First-principles data

Sc3SBr7 (P3m1) was studied in r2SCAN+rVV10, where its interlayer distance in the bulk crystal equals 6.18 angstrom and its nearest atom-pair distance across the interlayer gap equals 3.83 angstrom.
AsP (C2/m) was studied in r2SCAN+rVV10, where its interlayer distance in the bulk crystal equals 5.45 angstrom and its nearest atom-pair distance across the interlayer gap equals 3.67 angstrom.